Calculated properties

Within DD-r²SCAN, Va<sub>O</sub>–Nb<sub>Hf</sub> in m-hafnium dioxide (O sublattice position coordinated by 3 Hf atoms, mean separation 2.08 Å, total spin magnetization 0 μB (charge state +3), 1 μB (charge state +2)) (remark: the pair isn't bound at some charges) is found to have a mass-weighted displacement ΔQ between the charge states (+3/+2) of 2.35 amu^½ Å and a largest displacement of an atom between the charge states (+3/+2) of 0.21 Å.